Calculated properties

- TiGe2 (titanium digermanide) (space group I4/mmm): SCAN (remark: doubtful: it includes the strain energy of another functional's geometry) heat of formation -0.32 eV per atom
- HfSi3C4 (space group Amm2), Imm2 order with 42% unlike pairs: r2SCAN heat of formation -0.17 eV per atom
- TaRu3 (space group Pmm2): MS-PBEl heat of formation -0.11 eV per atom
- NaBiSn2O6 (space group C2/m): MACE-MPA-0 (machine-learned potential) heat of formation -1.57 eV per atom
- YGaS3 (space group Pnma): r2SCAN heat of formation -1.51 eV per atom
- CoIr6Al (space group P4/mmm): SOGGA (remark: doubtful: it includes the strain energy of another functional's geometry) heat of formation -0.19 eV per atom
- Ba2PbSe4 (space group I4/mmm): LDA (remark: doubtful: it includes the strain energy of another functional's geometry) heat of formation -1.15 eV per atom
- CdCr2VO6 (space group R3): PBEsol heat of formation -1.88 eV per atom
- CdGeIn2O5 (space group P3m1): RPA@r2SCAN heat of formation -1.30 eV per atom
- Fe3Ni (space group Immm): RPA@PBEsol (remark: doubtful: it includes the strain energy of another functional's geometry) heat of formation 0.01 eV per atom
- Pb4Cd2Se3Te3 (space group Cm): HSE06 heat of formation -0.49 eV per atom
- MgHg3TeSe3 (space group Cm): PBEsol heat of formation -0.40 eV per atom